Simulation summary

BiTeBr (P3m1), (01-13) surface plane by r2SCAN+rVV10 (remark: may be polar) => γ_surf 0.37 J/m^2
Ti₆Ga₂N (P4/mmm) by DFT (r2SCAN) => net spin moment 0.00 μB/atom
Sn3S4 (C2/m), (001) surface by r2SCAN+rVV10 => VBM depth below vacuum 5.38 eV
Sr2Pd3Sb2As (Immm) by DFT (r2SCAN) => formation energy -0.92 eV/atom